Calculated properties

DFT-r2SCAN predicts that HfNi5 (F-43m) has a mass density of 10.81 g/cm3, a decomposition energy ΔE_d (compound minus competing phases) of 19 meV/atom, a cohesive energy E_c of 5.25 eV per atom and a density of states at the Fermi energy of 0.71 per eV per atom.

r2SCAN+U predicts that Fe5SiO8 (R3m) has a mass density of 4.97 g/cm3 and a decomposition energy ΔE_d (compound minus competing phases) of 35 meV/atom.

DFT-r2SCAN gives Ta2FeB2 (No. 127) a mass density of 12.97 g/cm3, a decomposition energy ΔE_d (compound minus competing phases) of -12 meV/atom, a cohesive energy E_c of 7.28 eV per atom and a density of states at the Fermi energy of 0.32 per eV per atom.

DFT-r2SCAN predicts that NbRh5 (No. 65) has a mass density of 11.79 g/cm3, a decomposition energy ΔE_d (compound minus competing phases) of 12 meV/atom, a cohesive energy E_c of 5.98 eV per atom and a density of states at the Fermi energy of 0.73 per eV per atom.

DFT-r2SCAN predicts that Cs2LiVO4 (No. 36) has a mass density of 4.25 g/cm3, a decomposition energy ΔE_d (compound minus competing phases) of -28 meV/atom and a cohesive energy E_c of 4.82 eV per atom.

DFT-r2SCAN predicts that NaCuS2 (Cccm) has a mass density of 3.54 g/cm3, a decomposition energy ΔE_d (compound minus competing phases) of 114 meV/atom and a cohesive energy E_c of 3.27 eV per atom.

DFT-r2SCAN predicts that Sc3Ir4Zn (P4/mmm) has a mass density of 12.76 g/cm3, a decomposition energy ΔE_d (compound minus competing phases) of 3 meV/atom, a cohesive energy E_c of 6.17 eV per atom and a density of states at the Fermi energy of 0.26 per eV per atom.

DFT-r2SCAN gives Fe5B3 (No. 140) a mass density of 7.22 g/cm3, a decomposition energy ΔE_d (compound minus competing phases) of 12 meV/atom, a cohesive energy E_c of 5.48 eV per atom and a density of states at the Fermi energy of 0.46 per eV per atom.

DFT-r2SCAN gives LiSi3P3 (Pmc21) a mass density of 2.24 g/cm3, a decomposition energy ΔE_d (compound minus competing phases) of 51 meV/atom and a cohesive energy E_c of 3.95 eV per atom.

DFT-r2SCAN gives Li2MgSi (P-43m) a mass density of 1.73 g/cm3, a decomposition energy ΔE_d (compound minus competing phases) of 6 meV/atom and a cohesive energy E_c of 2.66 eV per atom.

DFT-r2SCAN gives Ba3Al3N5 (No. 2) a mass density of 5.24 g/cm3, a decomposition energy ΔE_d (compound minus competing phases) of 42 meV/atom and a cohesive energy E_c of 4.89 eV per atom.

DFT-r2SCAN predicts that Sr2OTe (No. 129) has a mass density of 4.24 g/cm3, a decomposition energy ΔE_d (compound minus competing phases) of 255 meV/atom and a cohesive energy E_c of 4.43 eV per atom.

DFT-r2SCAN predicts that LiAlTiO4 (Imma) has a mass density of 3.55 g/cm3, a decomposition energy ΔE_d (compound minus competing phases) of 40 meV/atom and a cohesive energy E_c of 6.12 eV per atom.

r2SCAN+rVV10 gives SiAsS (C2/m) a mass density of 3.30 g/cm3, a decomposition energy ΔE_d (compound minus competing phases) of 49 meV/atom and a cohesive energy E_c of 4.03 eV per atom.

DFT-r2SCAN predicts that Al2SiS (No. 122) has a mass density of 2.19 g/cm3, a decomposition energy ΔE_d (compound minus competing phases) of 77 meV/atom and a cohesive energy E_c of 4.14 eV per atom.

Measurements on Sc2O3 (body-centred cubic, Ia-3) find a density of 3.864 g/cm³. SCAN predicts that Sc2O3 (R-3c) has a mass density of 3.94 g/cm3.

Experimentally, ScBO3 (R-3c) has a density of 3.45 g/cm³ (calcite type). SCAN predicts that calcite-type ScBO3 has a mass density of 3.46 g/cm3.

r2SCAN+rVV10 predicts that Cu2ZnSiTe2Se2 (P1) has a mass density of 5.61 g/cm3, a decomposition energy ΔE_d (compound minus competing phases) of 31 meV/atom and a cohesive energy E_c of 3.46 eV per atom.

r2SCAN+U gives NaDyTi2O6 (No. 31) a mass density of 5.71 g/cm3 and a decomposition energy ΔE_d (compound minus competing phases) of 28 meV/atom.

DFT-r2SCAN predicts that Rb5Au2Bi (No. 140) has a mass density of 4.92 g/cm3, a decomposition energy ΔE_d (compound minus competing phases) of -21 meV/atom and a cohesive energy E_c of 2.03 eV per atom.

DFT-r2SCAN gives CaRh5P3 (No. 63) a mass density of 7.64 g/cm3, a decomposition energy ΔE_d (compound minus competing phases) of 152 meV/atom, a cohesive energy E_c of 5.22 eV per atom and a density of states at the Fermi energy of 0.32 per eV per atom.

r2SCAN+rVV10 predicts that Sc2SnC (P63/mmc) has a mass density of 5.07 g/cm3, a cohesive energy E_c of 5.72 eV per atom and a density of states at the Fermi energy of 0.403 per eV per atom.

DFT-r2SCAN predicts that SrIr2O6 (No. 162) has a mass density of 7.46 g/cm3, a decomposition energy ΔE_d (compound minus competing phases) of 11 meV/atom and a cohesive energy E_c of 5.06 eV per atom.

r2SCAN+rVV10 gives CdSbP (No. 5) a mass density of 5.58 g/cm3, a decomposition energy ΔE_d (compound minus competing phases) of 64 meV/atom and a cohesive energy E_c of 2.60 eV per atom.